First-principles data

Crystal & Case & Functional & Remark & Energy of formation from Al(s), CH4(g), NH3(g) and H2(g) [eV] \\
\hline
Al(Me-amd) adsorbed on Ru(0001) & Me-amd: N,N'-dimethylacetamidinate & rev-vdW-DF2 & this method missed its lab check & 1.48 \\